| compound | system | method | length of the shortest Cr–OH₂ bond [Å] | max. chromium–water bond length r(Cr–O_w) [Å] |
|---|---|---|---|---|
| [Cr(H2O)6]²⁺ in aqueous solution | high-spin octahedral, S = 2 | B3LYP-D4/C-PCM with no outer waters | 2.092 | 2.415 |